Q: What does r2SCAN+rVV10 give for a single Co adatom on Mo(110) with Zr in a quarter of its top layer (remark: functionals disagree on its spin; the added element's arrangement is assumed)?
A: The distance to the nearest Mo atom (at its lowest site) is 2.48 Å, the height above the clean surface's outermost atom (at its lowest site) is 1.47 Å, the Bader charge (at its lowest site) is -0.37 e and the magnitude of its Hirshfeld spin moment (at its lowest site) is 1.98 μB.